Computed values

Crystal; Case; Method; Remark; Result
amorphous 1:3:2 indium-gallium-zinc oxide; "Zn atom (with a share of the trapped electrons; neighbours O at 1.94, 1.99 and 2.08 Å; nearest metal Zn at 2.43 Å; 4.3 Å from the defect) at an O vacancy holding one H (charge -1; as H on metal; the missing O was bonded to 2 Ga and 2 Zn; nearest metals Ga at 1.8 Å, Zn at 2.2 Å, Ga at 2.4 Å, Zn at 3.3 Å and Ga at 3.6 Å)"; LAK on r²SCAN geometries; "such values missed their lab check; a learned potential made the glass; metals trap two of the electrons, and in HSE06 such forms are almost never as stable as charge +1; the sign means little, as η is near 1"; "⁶⁷Zn quadrupole coupling C_Q (eQV_zz/h) -14.9 MHz; η_Q 0.88"
indium zinc oxide (amorphous, 1 In per 2 Zn); "Zn atom (neighbours O at 1.95, 1.98 and 2.04 Å; H at 1.67 Å; nearest metal Zn at 2.71 Å; 1.67 Å from the defect) at an O vacancy holding one H (charge -1; as H on metal; the missing O was bonded to 4 Zn; nearest metals Zn at 1.6 Å, Zn at 1.6 Å, Zn at 1.8 Å, Zn at 2.1 Å and Zn at 3.3 Å)"; LAK on r²SCAN geometries; "such values missed their lab check; a learned potential made the glass; it may ionize in a larger cell; metals trap two of the electrons, and in HSE06 such forms are almost never as stable as charge +1"; "⁶⁷Zn quadrupole coupling C_Q (eQV_zz/h) 22.1 MHz; η_Q 0.71"
gallium zinc oxide (amorphous, 2 Ga per 1 Zn); Zn atom (bonded to 4 O at 1.87 to 2.04 Å), defect-free quenched configuration #6; HSE06 on r²SCAN geometries; "such values missed their lab check; a learned potential made the glass"; ⁶⁷Zn quadrupole coupling C_Q (eQV_zz/h) -23.3 MHz
gallium zinc oxide (amorphous, 1 Ga per 2 Zn); Zn atom (bonded to 4 O at 1.88 to 2.10 Å) (the lower in coupling of 2 such), defect-free quenched configuration #7; r2SCAN; "such values missed their lab check; a learned potential made the glass"; "⁶⁷Zn quadrupole coupling C_Q (eQV_zz/h) 21.3 MHz; η_Q 0.66"
InGaZnO4 quenched into the amorphous state at 3 K ps⁻¹; "Zn atom (bonded to 5 O; 3.71 Å from the defect) at an O vacancy (charge +2; the missing O was bonded to 2 In, 1 Ga and 1 Zn; nearest metals Zn at 2.3 Å, Ga at 2.3 Å, In at 2.4 Å, In at 2.4 Å and Zn at 3.7 Å)"; r2SCAN; "such values missed their lab check; a learned potential made the glass"; "⁶⁷Zn quadrupole coupling C_Q (eQV_zz/h) -14.6 MHz; η_Q 0.54"
gallium zinc oxide (amorphous, 1 Ga per 1 Zn); Zn atom (bonded to 4 O at 1.94 to 2.14 Å) (the lower in coupling of 2 such), defect-free quenched configuration #4; HSE06 on r²SCAN geometries; "such values missed their lab check; a learned potential made the glass"; ⁶⁷Zn quadrupole coupling C_Q (eQV_zz/h) 18.4 MHz
amorphous 1:4:1 indium-gallium-zinc oxide; "Zn atom (bonded to 4 O; 2.46 Å from the defect) at an O vacancy (charge +2; the missing O was bonded to 2 Ga and 1 Zn; nearest metals Ga at 2.2 Å, Zn at 2.5 Å, Ga at 2.9 Å, Ga at 3.0 Å and Ga at 3.2 Å)"; HSE06 on r²SCAN geometries; "such values missed their lab check; a learned potential made the glass; includes a lasting rearrangement of the glass"; ⁶⁷Zn quadrupole coupling C_Q (eQV_zz/h) 25.9 MHz
amorphous In-Zn oxide (In:Zn = 1:3); Zn atom (bonded to 4 O at 1.93 to 2.07 Å), defect-free, quenched sample 5; HSE06 on r²SCAN geometries; "such values missed their lab check; a learned potential made the glass"; ⁶⁷Zn quadrupole coupling C_Q (eQV_zz/h) 21.4 MHz
amorphous 1:1:4 indium-gallium-zinc oxide; Zn atom (bonded to 4 O at 1.86 to 2.07 Å), defect-free quenched configuration #6; HSE06 on r²SCAN geometries; "such values missed their lab check; a learned potential made the glass"; ⁶⁷Zn quadrupole coupling C_Q (eQV_zz/h) 24.7 MHz
amorphous Ga-Zn oxide (Ga:Zn = 5:1); Zn atom (bonded to 4 O at 1.94 to 2.00 Å), defect-free, quenched sample 7; HSE06 on r²SCAN geometries; "such values missed their lab check; a learned potential made the glass"; ⁶⁷Zn quadrupole coupling C_Q (eQV_zz/h) 15.8 MHz
amorphous 10:1:1 indium-gallium-zinc oxide; "Zn atom (bonded to 4 O and 1 H; to 4 O without the defect; 1.87 Å from the defect) at an O vacancy holding two H (charge +2; as one H on metal and a hydroxyl; the missing O was bonded to 2 Ga and 1 Zn; nearest metals Ga at 1.8 Å, Zn at 1.9 Å, Ga at 2.8 Å, Ga at 3.2 Å and In at 3.5 Å)"; r2SCAN; "such values missed their lab check; a learned potential made the glass"; "⁶⁷Zn quadrupole coupling C_Q (eQV_zz/h) 5.7 MHz; η_Q 0.05"
amorphous Ga-Zn oxide (Ga:Zn = 1:5); Zn atom (bonded to 4 O at 1.93 to 2.01 Å), defect-free, quenched sample 5; HSE06 on r²SCAN geometries; "such values missed their lab check; a learned potential made the glass"; ⁶⁷Zn quadrupole coupling C_Q (eQV_zz/h) 19.5 MHz